DFT results

Crystal & Space group & System & Theory & Remark & Result \\
\hline
indium gallium zinc oxide & No. 160 & Zn-site Si & r²SCAN with HSE06 band edges & a further charge may be stable & maximum stable charge state 2 e; lowest charge state that is stable 0.00 e \\
monoclinic hafnia & - & Hf-site Ni & HSE06 & this method missed its lab check & maximum stable charge state 2 e \\
CuAu-ordered GaAlAs2 & P-4m2 & Cr on Al's site, an ordered alloy & r²SCAN with HSE06 band edges & this method missed its lab check & maximum stable charge state 1 e \\
Ge$_{4}$Se$_{3}$S & No. 2 & Cr interstitial defect, chemically ordered alloy & HSE06 & a lower state may be missing; a further charge may be stable; this method missed its lab check & maximum stable charge state 2 e; lowest charge state that is stable 0.00 e \\
rutile SnO2 & P42/mnm & interstitial Mo & r²SCAN with HSE06 band edges & a lower state may be missing; the guest may have taken a host atom's site; a further charge may be stable & maximum stable charge state 6 e \\
4H-SiC & P63mc & B on C's site, on the 2a site with 4 Si neighbours at a mean 1.89 Å & DD-RSH-CAM & a charge may not be stable; this method missed its lab check & maximum stable charge state 1 e; lowest charge state that is stable -1 e \\
In$_{3}$AlAs$_{4}$ & No. 215 & In-site Mg, chemically ordered alloy & r²SCAN+rVV10 with HSE06 band edges & this method missed its lab check & maximum stable charge state 0.00 e; lowest charge state that is stable -1 e \\
tetragonal magnesium fluoride & - & Mg-site Zr & HSE06 & - & maximum stable charge state 2 e; lowest charge state that is stable 0.00 e \\
3R-molybdenum disulphide & No. 160 & Mo-site Sb & DD-RSH-CAM & this method missed its lab check & maximum stable charge state 0.00 e; lowest charge state that is stable -1 e \\
tetragonal BTO & No. 99 & Ba-site La & DD-RSH-CAM & the perfect host is probably unstable at 0 K; a further charge may be stable; this method missed its lab check & maximum stable charge state 1 e; lowest charge state that is stable 0.00 e \\
zinc-blende AlAs & F-43m & I on As's site & r²SCAN with HSE06 band edges & a further charge may be stable & maximum stable charge state 2 e; lowest charge state that is stable 0.00 e \\
alpha-germanium monoselenide & - & Se-site H & r²SCAN+rVV10 with HSE06 band edges & this method missed its lab check & maximum stable charge state 1 e; lowest charge state that is stable -1 e \\